crystal & space group & system & theory & remark & result \\
\hline
K2GaCoO4 & Pm & - & r2SCAN meta-GGA & - & highest zone-centre vibration of the computed cell 682.2 cm⁻¹; largest spin moment on one atom 1.708 μB \\
La2Rh2Ag & P2/m & - & PET-OMat-S (machine-learned potential) & - & highest zone-centre vibration of the computed cell 155.2 cm⁻¹ \\
cubic perovskite BaTiO₃ & - & - & PET-MAD-S 1.6 (machine-learned potential) & - & highest zone-centre vibration of the computed cell 732.4 cm⁻¹ \\
Ag2ZnGeSe2S2 & C2 & - & DFT (PBEsol) & - & highest zone-centre vibration of the computed cell 351.9 cm⁻¹; energy of mixing from Ag2ZnGeS4 and Ag2ZnGeSe4 in the I-42m structure 0.843 meV/atom \\
Cd₂SnSe₂Te & C2/m, no. 12 & - & PET-OMat-S (machine-learned potential) & - & highest zone-centre vibration of the computed cell 140.5 cm⁻¹ \\
Ni₂AgAl₃ & P2/m, no. 10 & - & PET-OMat-S (machine-learned potential) & - & highest zone-centre vibration of the computed cell 338.7 cm⁻¹ \\
Ba₂CrNbS₆ & Fm-3m, no. 225 & - & HISS & not the ground state & highest zone-centre vibration of the computed cell 467.1 cm⁻¹; largest spin moment on one atom 2.887 μB \\
Pb₃Sn₃Se₄S₂ & P1, no. 1 & - & rVV10 & - & highest zone-centre vibration of the computed cell 196.0 cm⁻¹; energy of mixing from PbSnSe2 and PbSnS2 in the R3m structure 4.243 meV/atom \\
Mn₃ZnS₂Te₂ & Pm, no. 6 & strained +2.4% in shear between [001] and [010] & HSE06 hybrid DFT & doubtful: the differences between the cells may be largely numerical noise or rounding & highest zone-centre vibration of the computed cell 315.3 cm⁻¹ \\
Pt₄Au & C2/m, no. 12 & - & PET-OMat-S (machine-learned potential) & - & highest zone-centre vibration of the computed cell 177.5 cm⁻¹ \\
NiAu₃ & C2/m, no. 12 & - & EAM (force field) & - & highest zone-centre vibration of the computed cell 202.8 cm⁻¹ \\
Si₄Sn₃Ge & P1, no. 1 & - & r2SCAN meta-GGA & - & highest zone-centre vibration of the computed cell 476.7 cm⁻¹; energy of mixing from SiGe and SiSn in the C2/c structure 15.41 meV/atom \\